Computed values

| Formula | Case | Functional | Remark | Result |
|---|---|---|---|---|
| SiO2/Si(111) stack | Si atom (bonded to 3 Si at 2.37 to 2.38 Å; 0.0 Å from the defect's centre; 0.3 Å into the Si from the interface) at a Si dangling bond (backed by three Si, a centre of the Pb family) (charge -1; 0.3 Å into the Si from the interface) in a stack | PBEsol ΔSCF on HSE06 geometries | atoms' shifts narrowly missed their lab check; one small model of the interface; the frozen core made Si's shifts 12% too large in test molecules | core-level Si 2p binding-energy shift (relative to the same atom without the defect) -1.31 eV; initial-state part of the Si 2p shift (relative to the same atom without the defect) -1.07 eV; final-state (screening) part of the Si 2p shift (relative to the same atom without the defect) -0.24 eV |
| Si | substitutional Ge dopant next to an interstitial Na atom, charge +1, atom: Si with 3 Si at 2.35 to 2.43 Å, 1 Ge at 2.48 Å and 1 Na at 2.79 Å, 2.5 Å from the defect | PBEsol ΔSCF on r²SCAN geometries | such values missed their lab check; one k-point can split like atoms by about 0.3 eV; the frozen core may make Si's shifts 10 to 20% too large | core-level Si 2p binding-energy shift (relative to the perfect crystal) 0.38 eV |
| 4H-SiC with SiO2 films on its polar faces (model 3) | Si atom (bonded to 4 C at 1.86 to 1.99 Å; 0.8 Å into the 4H-SiC from the interface at the Si face (0001) of 4H-SiC) in a stack | PBEsol ΔSCF on HSE06 geometries | atoms' shifts narrowly missed their lab check; one small model of the interface; the frozen core made Si's shifts 12% too large in test molecules | core-level Si 2p binding-energy shift (relative to the mean line inside the 4H-SiC) -0.08 eV; initial-state part of the Si 2p shift (relative to the mean line inside the 4H-SiC) -0.06 eV; final-state (screening) part of the Si 2p shift (relative to the mean line inside the 4H-SiC) -0.02 eV |
| HfO2/SiO2 gate stack on Si(001) | Si atom (bonded to 1 O at 1.66 Å and 3 Si at 2.33 to 2.43 Å; 5.1 Å from the defect's centre; 0.5 Å into the Si from the Si/SiO2 interface at the channel's upper face) at interstitial H (charge +1; 0.9 Å into the Si from the Si/SiO2 interface at the channel's upper face) in a stack | r²SCAN ΔSCF on HSE06 geometries | atoms' shifts narrowly missed their lab check; one small model of the interface; the frozen core made Si's shifts 12% too large in test molecules | core-level Si 2p binding-energy shift (relative to the same atom without the defect) 0.26 eV |